Computed values

We ran r2SCAN meta-GGA on tantalum vanadium phosphide (TaV$_2$P) (space group #63) and found that its mean interband ε2 from 800 to 2500 nm is 43.
When C6H20CuNiO16 (space group P-1) is calculated with r²SCAN+U+rVV10, the volume is 8.2 Å³/atom.
When strontium neptunium titanium oxide (Sr$_2$NpTiO$_6$) (space group #12) is calculated with r²SCAN+U, the field gradient Vzz (Sr) is -4.71 ×10²¹ V/m², the field gradient's asymmetry (Sr) is 0.59, the quadrupole coupling size (Sr) is 34.8 MHz, the highest NQR line (Sr) is 5.63 MHz, the field gradient Vzz (Ti) is -0.63 ×10²¹ V/m² and the field gradient's asymmetry (Ti) is 0.11.
We ran r²SCAN+rVV10 on Na3Dy2TmTe6 (space group C2/m) and found that its electron mass (along b) is 0.39 m_e, its electron mass (along a) is 0.39 m_e and its electron mass (normal to the ab plane) is 0.63 m_e.
When Tl2Ba2CuO6 (space group I4/mmm) is calculated with r²SCAN+U, the field gradient Vzz (Cu) is -4.32 ×10²¹ V/m², the field gradient's asymmetry (Cu) is 0.00, the quadrupole coupling size (Cu) is 23.0 MHz and the highest NQR line (Cu) is 11.5 MHz.
When Eu2SiO4 (space group P21/c) is calculated with r2SCAN meta-GGA, the nearest neighbours (Si–O) is 1.62 Å and the nearest neighbours (Eu–O) is 2.39 Å.
We ran r2SCAN meta-GGA on Cu$_2$SeCl$_2$ (space group #15) and found that its reflectance (450 nm) is 19 %, its reflectance (550 nm) is 36 %, its reflectance (633 nm) is 36 % and its reflectance (650 nm) is 37 %.
When intermetallic Hf$_2$Zr$_3$Ga$_3$ (space group #193) is calculated with r2SCAN meta-GGA, the resistivity times mean free path along worst axis is 28.7 ×10⁻¹⁶ Ω m².
When ScFe5 (space group F-43m) is calculated with r2SCAN meta-GGA, the bulk modulus is 133 GPa.
We ran r²SCAN+rVV10 on Mg$_3$(TeO$_3$)$_2$Cl$_2$ (space group #12) and found that its gap slope with pressure is -190 meV/GPa, its calculated gap slope with log volume is 4.70 eV, its calculated least direct gap slope with log volume is 5.09 eV and its hydrostatic bulk modulus is 24.7 GPa.
We ran r2SCAN meta-GGA on intermetallic TaW (space group #8) and found that its elastic constant (C44) is 79.0 GPa, its elastic constant (C55) is 83.8 GPa, its elastic constant (C66) is 74.9 GPa, its elastic constant (C15) is 8.5 GPa, its elastic constant (C25) is 1.8 GPa and its elastic constant (C35) is -12.7 GPa.
We ran r²SCAN+U+rVV10 on VF$_3$·2H$_2$O (space group #14) and found that its electrons per atom (filled shells, F 2p) is 5.6 and its band centre from the valence band top (filled shells, F 2p) is -4.78 eV.
We ran r²SCAN shifted to the HSE06 gap on potassium sodium lead fluoride (KNaPb$_2$F$_6$) (space group #14) and found that its onset of direct absorption at 1 per μm is 5.92 eV, its calculated onset above band gap is 0.97 eV, its onset of direct absorption at 10 per μm is 6.08 eV, its direct absorption at 589 nm is 0.00 per μm and its efficiency of an ideal solar cell 0.5 μm thick by direct absorption is 0.0 %.
We ran r2SCAN meta-GGA on Hf2NiC (space group Cmcm) and found that its calculated band gap with spin-orbit coupling is 0.00 eV.
When intermetallic WRh$_5$Pt$_2$ (space group #139) is calculated with r2SCAN meta-GGA, the volume is 14.3 Å³/atom.
We ran r2SCAN meta-GGA on Sn$_6$SiO$_8$ (space group #216) and found that its elastic constant (C11) is 61.6 GPa, its elastic constant (C12) is 32.8 GPa and its elastic constant (C44) is 28.9 GPa.
We ran r2SCAN meta-GGA on magnesium ruthenium silicide (MgRu$_2$Si$_2$) (space group #139) and found that its plasma frequency is 3.03 eV, its rms Fermi velocity is 5.51 ×10⁵ m/s, its resistivity times mean free path is 31.3 ×10⁻¹⁶ Ω m², its lowest plasma frequency is 2.57 eV, its highest plasma frequency is 3.24 eV and its resistivity times mean free path along best axis is 26.2 ×10⁻¹⁶ Ω m².
We ran r²SCAN+rVV10 on Sr6NiIr (space group C2/m) and found that its elastic constant (C44) is 9.2 GPa, its elastic constant (C55) is 15.8 GPa, its elastic constant (C66) is 9.5 GPa, its elastic constant (C15) is -4.0 GPa, its elastic constant (C25) is 1.0 GPa and its elastic constant (C35) is -1.9 GPa.
When (N2H6)Br2·2H2O (space group P21/c) is calculated with r²SCAN+rVV10, the electron density of states mass is 0.66 m_e, the effective density of conduction states at 300 K is 1.3e+19 per cm³, the distance to the next conduction band is 1.42 eV, the hole mass is 9.7 m_e, the hole density of states mass is 12 m_e and the effective density of valence states at 300 K is 1.1e+21 per cm³.
When Zr$_2$TeSe$_2$ (space group #71) is calculated with r²SCAN+rVV10, the elastic constant (C44) is 31.3 GPa, the elastic constant (C55) is 59.5 GPa and the elastic constant (C66) is 31.4 GPa.
We ran r2SCAN meta-GGA on intermetallic MnNiPtAl (space group #119) and found that its net moment is 1.15 μB/atom.
When scandium zirconium indium nitride (Sc$_2$ZrInN) (space group #123) is calculated with r2SCAN meta-GGA, the interband ε2 (0.5 eV) is 5.5, the interband ε2 (0.75 eV) is 3.1, the interband ε2 (1 eV) is 12, the interband ε2 (1.25 eV) is 13, the interband ε2 (1.5 eV) is 11 and the interband ε2 (2 eV) is 27.
When zirconium iron silicide (Zr$_2$Fe$_3$Si$_4$) (space group #64) is calculated with r2SCAN meta-GGA, the mean Bader basin volume (Zr) is 13.3 Å³, the mean Bader basin volume (Fe) is 12.7 Å³ and the mean Bader basin volume (Si) is 15.0 Å³.
When intermetallic PdGa$_{12}$Al$_6$ (space group #148) is calculated with r2SCAN meta-GGA, the width of hyperbolic range is 0.00 eV and the mean interband ε2 from 800 to 2500 nm is 100.
When BaLaF5 (space group P4/mmm) is calculated with r2SCAN meta-GGA, the electron density of states mass is 21 m_e, the effective density of conduction states at 300 K is 2.4e+21 per cm³, the distance to the next conduction band is 0.08 eV, the hole mass is 11 m_e, the hole density of states mass is 10 m_e and the effective density of valence states at 300 K is 8.5e+20 per cm³.
We ran r²SCAN+U on Li2CoCl4 (space group P2/m) and found that its mean Bader basin volume (Li) is 3.6 Å³, its mean Bader basin volume (Co) is 10.5 Å³ and its mean Bader basin volume (Cl) is 28.8 Å³.
We ran r2SCAN meta-GGA on CaFeSi2 (space group P21/m) and found that its field gradient Vzz (Ca) is 0.49 ×10²¹ V/m², its field gradient's asymmetry (Ca) is 0.94, its quadrupole coupling size (Ca) is 0.483 MHz, its highest NQR line (Ca) is 0.094 MHz, its field gradient Vzz (Fe) is -5.67 ×10²¹ V/m² and its field gradient's asymmetry (Fe) is 0.56.
When lanthanum palladium fluoride (LaPdF$_6$) (space group #2) is calculated with r2SCAN meta-GGA, the shear modulus is 25.6 GPa, the Young's modulus is 65.4 GPa, the Poisson ratio is 0.28, the density is 5.50 g/cm³, the hydrostatic bulk modulus is 37.5 GPa and the universal anisotropy index is 8.1.
When NaEuP2O7 (space group P21/c) is calculated with r2SCAN meta-GGA, the gap slope with pressure is 51.9 meV/GPa, the calculated gap slope with log volume is -3.99 eV, the calculated least direct gap slope with log volume is -4.02 eV, the log moment slope with log volume is 0.17 and the hydrostatic bulk modulus is 76.9 GPa.
We ran r2SCAN meta-GGA on Ca2NbIr3 (space group P63/mmc) and found that its colour CIELAB (L*) is 79, its colour CIELAB (a*) is 2, its colour CIELAB (b*) is 3 and its colour CIELAB (C*) is 3.
We ran r2SCAN meta-GGA on intermetallic TaRu$_6$In$_5$ (space group #65) and found that its states at the Fermi level is 0.60 per eV per atom.
We ran r2SCAN meta-GGA on BaSrGdNbO$_6$ (space group #2) and found that its effective density of valence states at 300 K is 9.6e+19 per cm³, its distance to the next valence band of its spin is 0.00 eV and its distance to the valence top of the other spin is 0.21 eV.